Calculated properties

crystal & case & method & remark & quadrupole coupling C_Q of ⁶⁷Zn [MHz] & field-gradient asymmetry η \\
\hline
low-density non-crystalline InGaZnO4 (mass density 5.53 g/cm³) & Zn atom (bonded to 5 O; 4.00 Å from the defect) at interstitial H (charge -1; as H on metal; nearest metals In at 2.0 Å, In at 2.0 Å, Zn at 2.4 Å, Zn at 2.9 Å and In at 3.1 Å) & DFT-r2SCAN & such values missed their lab check; a learned potential made the glass; usually not the lowest form at this charge & -16.5 & 0.64 \\
amorphous In-Ga-Zn oxide (In:Ga:Zn = 1:1:4) & Zn atom (neighbours O at 1.89, 1.90 and 1.90 Å; nearest metal Zn at 3.01 Å; 2.31 Å from the defect) at an O vacancy (charge +2; the missing O was bonded to 1 In and 3 Zn; nearest metals Zn at 2.0 Å, Zn at 2.3 Å, In at 2.4 Å, Zn at 2.6 Å and Zn at 3.3 Å) & LAK on r2SCAN geometries & such values missed their lab check; a learned potential made the glass & 54.7 & 0.23 \\
a-InZnO (In:Zn = 1:3) & Zn atom (bonded to 3 O; to 4 O without the defect; 2.33 Å from the defect) at an O vacancy holding one H (charge +1; as H on metal; the missing O was bonded to 1 In and 3 Zn; nearest metals Zn at 1.9 Å, In at 2.1 Å, Zn at 2.3 Å, Zn at 2.8 Å and Zn at 3.2 Å) & DFT-r2SCAN & such values missed their lab check; a learned potential made the glass & 51.9 & 0.55 \\
amorphous 1:3:6 indium-gallium-zinc oxide & Zn atom (bonded to 4 O; 3.00 Å from the defect) at interstitial H (charge -1; as a hydroxyl; nearest metals Zn at 2.5 Å, Zn at 2.5 Å, Zn at 2.6 Å, Zn at 2.8 Å and Zn at 3.0 Å) & DFT-r2SCAN & such values missed their lab check; a learned potential made the glass; it may ionize in a larger cell; metals trap two of the electrons, and in HSE06 such forms are almost never as stable as charge +1 & -16.6 & 0.70 \\